Simulation summary

ZrCo₅ [#216], -3.6% uniaxial strain along [111], other dimensions held by PBEsol+DMFT -> largest paramagnetic-state d-shell local moment at long times 1.307 μB, largest instantaneous d-shell moment m_inst 1.742 μB, quasiparticle mass enhancement 2.560